First-principles data

Within r2SCAN meta-GGA, CaMgAu2Al in I-4m2 is found to have an absorption cross section per unit volume of a small sphere in water from 400 to 700 nm of 26 μm²/μm³ and an absorption cross section per unit volume of a small sphere in water from 700 to 1350 nm of 3.4 μm²/μm³.
TaRhIrAl in I-4m2 was studied in r2SCAN meta-GGA, where its absorption cross section per unit volume of a small sphere in water from 400 to 700 nm equals 8.2 μm²/μm³ and its absorption cross section per unit volume of a small sphere in water from 700 to 1350 nm equals 3.4 μm²/μm³.